DFT results

* NOF3 (trifluoroamine oxide) (Cc): BSE on r²SCAN F K-edge XLD 10.123 Mb, BSE core-exciton binding energy of the first F K-edge peak 7.2 eV